First-principles data

Task: estimate the r2SCAN result for titanium niobium silicide (TiNbSi2) (Immm, #71) ([010] axis strained by -3.6%, remaining dimensions unchanged).
Answer: density of states N(E) averaged over approximately EF ± 0.2 eV 0.480 states/eV per atom and ⟨vF⟩ 5.665 10⁵ m/s

Task: estimate the LDA (VWN) result for intermetallic Pd2In2Bi (P3m1, #156).
Answer: density of states N(E) averaged over approximately EF ± 0.2 eV 0.458 states/eV per atom